Simulation summary

crystal; functional; remark; Δ_rE for separately adsorbed species [eV]
the reaction Al(EtCp)I* → Al(EtCp)* + I* on Al-terminated Ni2Al3(10-11); rev-vdW-DF2; this method puts whole depositions too far uphill; -0.28
CH₂CCH* + O* -> CHCCH* + OH* on Ir (100); optB88-vdW//rev-vdW-DF2; not checked against measurements; 0.38